We ran DFT-r2SCAN on θ-CuGa2 in No. 123 (biaxial ε∥ = -0.75%, (001) plane) and found that its lowest zone-centre optic mode frequency (negative when imaginary) is 76.40 cm⁻¹.

When Ti4GaC2Bi in No. 187 (uniaxial strain ∥ [0001]: -0.75%) is calculated with RPBE, the V/N is 15.2 Å3/atom.

We ran DFT-PBEsol on ruthenium cobalt silicide (RuCo3Si8) in No. 65 and found that its V/N is 13.1 Å3/atom.

When magnesium cadmium zinc telluride (Mg2CdZnTe4) in No. 8 is calculated with DFT-PBE, the V/N is 33.6 Å3/atom.

When Ni8GeSi7 in No. 8 (biaxial ε∥ = +1.6%, (001) plane) is calculated with PET-OMAD-S (machine-learned potential), the V/N is 12.2 Å3/atom.

We ran DFT-PBE on cesium manganese chloride (CsMnCl3) in No. 166 (ε = +3% along [1-100], all other strain components zero) (remark: not the ground state) and found that its magnetic moment is 1.00 μB per atom.

We ran PBE+D3(BJ) on magnesium mercury chloride (MgHgCl4) in No. 115 (remark: doubtful) and found that its lattice constant a is 4.078 Å and its lattice constant c is 9.588 Å.

When GaSn2 in Fm-3m (on the lattice of AgSn2) is calculated with DFT-PBE (remark: doubtful), the density of states within about 0.2 eV of the Fermi energy is 0.638 states/eV per atom and the average electron speed at the Fermi level is 10.05 10⁵ m/s.